DFT results

monoclinic Ca$_3$P$_4$Zn$_2$ (C2/m)
functional: r2SCAN
formation energy per atom: -1.02 eV/atom

orthorhombic Pd$_5$Zn (Cmmm)
functional: r2SCAN
formation energy per atom: -0.25 eV/atom

tetragonal As$_2$In$_7$P$_2$Sb$_3$ (I-4m2)
functional: PBEsol
formation energy per atom: -0.11 eV/atom

trigonal Bi$_2$SrZn$_2$ (P-3m1)
functional: r2SCAN+SOC
formation energy per atom: -0.39 eV/atom

monoclinic AsS$_2$Sb$_3$Se$_4$ (Cm)
functional: HSE06+D3(BJ)
formation energy per atom: -0.24 eV/atom

monoclinic Ag$_5$CuNi$_2$ (P2/m)
functional: LDA
remark: doubtful: it includes the strain energy of another functional's geometry
formation energy per atom: 0.23 eV/atom

rhombohedral NiSbSn (R-3m)
functional: r2SCAN
formation energy per atom: -0.05 eV/atom

tetragonal PdTi$_5$ (P4/mmm)
functional: r2SCAN
formation energy per atom: -0.18 eV/atom

monoclinic GeO$_4$Si (Cc)
functional: r2SCAN+D3(BJ)
formation energy per atom: -2.37 eV/atom

rhombohedral Cd$_3$SeTe$_3$Zn (R3m)
functional: optB86b-vdW
remark: doubtful: it includes the strain energy of another functional's geometry
formation energy per atom: -0.41 eV/atom

rhombohedral Cu$_2$Sb$_2$Sn (R-3m)
functional: PET-OMat-S (machine-learned potential)
formation energy per atom: 0.14 eV/atom

NaAuPbSe2 (P2/c)
functional: r2SCAN
formation energy per atom: -0.69 eV/atom